Q: What does optB88-vdW give for a Zn atom occupying a W lattice site (Zn<sub>W</sub>) (site 2 of 2) in γ-tungsten trioxide (1 in every 8 substituted) (remark: doubtful: a missing or small moment may come from starting with too little spin, or none)?
A: The M<sub>tot</sub> per cell is 0.000 μ_B and the maximum local spin moment is 0.000 μ_B.

Q: What does HSE06 give for rhombohedral Yb<sub>9</sub>Si<sub>14</sub>Ge in R3, rhombohedral?
A: The electronic density of states near the Fermi level (within about 0.4 eV) is 0.379 states/eV per atom.

Task: estimate the PBEsol+DMFT result for an In atom occupying a Ge lattice site (In<sub>Ge</sub>) in tetragonal nickel germanate in I4<sub>1</sub>/amd, tetragonal (1 in every 4 substituted).
Answer: largest persistent d-electron local moment in the paramagnet 1.858 μ_B and maximum equal-time d-shell moment 1.901 μ_B

Task: estimate the PBEsol result for a neutral Sc vacancy (V<sub>Sc</sub>) in orthorhombic LuScZrO<sub>5</sub> in Cmc2<sub>1</sub>, orthorhombic (cell size N<sub>atoms</sub> = 32).
Answer: M<sub>tot</sub> per cell 3 μ_B and maximum local spin moment 0.559 μ_B

Q: What does r2SCAN+rVV10 give for orthorhombic AgRh<sub>3</sub>Pt<sub>5</sub> in Fmm2, orthorhombic (remark: doubtful: it includes the strain energy of another functional's geometry)?
A: The formation enthalpy is 0.05 eV per atom.

Q: What does GAM give for Mg2Al2Se3Te2 in P-3m1?
A: The hole effective mass (harmonic mean over directions) is 0.656 m₀.

Q: What does MACE-MPA-0 (machine-learned potential) give for tetragonal IrAu<sub>2</sub>Zn<sub>5</sub> in I4/mmm, tetragonal?
A: The C<sub>44</sub> is 52.48 GPa, the Poisson's ratio ν<sub>H</sub> in the Hill approximation is 0.370, the polycrystalline longitudinal sound velocity is 3.765 km/s, the polycrystalline transverse sound velocity is 1.712 km/s and the Debye temperature derived from elastic moduli is 232.9 K.

Task: estimate the OFR2 result for rhombohedral Mg<sub>2</sub>YCu<sub>9</sub> in R-3m, rhombohedral.
Answer: formation enthalpy -0.17 eV per atom

Q: What does PBEsol give for hexagonal Ni<sub>6</sub>TiSiGe<sub>3</sub> in P-6m2, hexagonal?
A: The computed E<sub>gap</sub> is 0.00 eV.

Task: estimate the PBEsol result for a Ge atom occupying a Sb lattice site (Ge<sub>Sb</sub>) (next to 6 Zr) in trigonal HfZrBiSb in P-3m1, trigonal (1 in every 8 substituted).
Answer: electronic density of states near the Fermi level (within about 0.4 eV) 0.390 states/eV per atom

Task: estimate the PBEsol+SOC result for V substituting for Zn (4-fold site) in Zn2Mo3O8 in P63mc (1 in 4) (remark: doubtful: the moment doesn't fit the electron count, so bands are partly filled on this k-mesh).
Answer: M<sub>tot</sub> per cell 1.751 μ_B, maximum local spin moment 1.504 μ_B and maximum absolute site-resolved orbital moment m<sub>orb</sub> 0.035 μ_B

Q: What does PET-OMat-S (machine-learned potential) give for an In atom occupying a Mg lattice site (In<sub>Mg</sub>) in chalcopyrite magnesium silicon phosphide in I-42d, tetragonal (1 in every 10 substituted)?
A: The substitution energy is 1.09 eV.

Task: estimate the BEEF-vdW result for Sb substituting for Co in FeCo2Ga in Fm-3m (1 in 16).
Answer: electronic density of states near the Fermi level (within about 0.4 eV) 0.603 states/eV per atom, spin polarization near the Fermi level -39.18 %, M<sub>tot</sub> per cell 41.47 μ_B and maximum local spin moment 2.832 μ_B

Task: estimate the PBEsol+SOC result for a slab model of the (0001) surface of cobalt(III) selenide (≈10 Å thick, Co → Cr substitution at the outermost Co sites).
Answer: computed E<sub>gap</sub> 0.00 eV

Task: estimate the r2SCAN result for Y8C3N in R-3m.
Answer: computed E<sub>gap</sub> 0.00 eV

Task: estimate the TASK result for the (100) surface of monoclinic CsCdInP<sub>2</sub> in C2/m, monoclinic (13.7 Å thick film).
Answer: CBM depth below vacuum 1.77 eV

Task: estimate the r2SCAN result for the (11-20) surface of rhombohedral TaTiSi<sub>2</sub> in R-3m, rhombohedral (5.4 Å thick film).
Answer: electron work function 4.52 eV

Q: What does r2SCAN give for fcc zirconium?
A: The cell parameter a is 4.536 Å.

Task: estimate the HISS result for triclinic FrAgSnCl<sub>5</sub>F in P1, triclinic.
Answer: computed E<sub>gap</sub> 4.49 eV

Q: What does revTPSS give for Pb substituting for Sn (site 3 of 5) in Sn7GeO8 in P4mm (1 in 14) (remark: doubtful: it includes the strain energy of another functional's geometry)?
A: The substitution energy is 0.45 eV.

Task: estimate the HSE06 result for orthorhombic Mo<sub>2</sub>CoNi<sub>2</sub>Si<sub>4</sub> in Imm2, orthorhombic.
Answer: formation enthalpy -0.05 eV per atom

Task: estimate the LDA result for tetragonal NaAlSe<sub>2</sub> in I-42d, tetragonal.
Answer: maximum zone-centre vibrational frequency of the computational cell 392.2 cm^-1

Task: estimate the mTASK result for tetragonal ordered GaP<sub>0.25</sub>As<sub>0.5</sub>Sb<sub>0.25</sub> in I-4, tetragonal.
Answer: hole effective mass (harmonic mean over directions) 0.148 m₀

Q: What does r2SCAN give for a Na atom occupying a Rb lattice site (Na<sub>Rb</sub>) in orthorhombic RbKS in Pnma, orthorhombic (1 in every 8 substituted)?
A: The cell parameter a is 8.084 Å, the lattice parameter b is 5.002 Å, the cell parameter along the c axis is 9.499 Å, the ⟨d<sub>NN</sub>⟩ (dopant site, 11-fold coordination) is 3.587 Å and the relative change in volume per atom is -1.523 %.